MgIn$_{2}$Se$_{4}$ in P2$_{1}$/m by r2SCAN+rVV10 -> energy of formation -0.89 eV/atom
Mg2GeSe4 in I-42m by r2SCAN+rVV10 -> energy of formation -0.93 eV/atom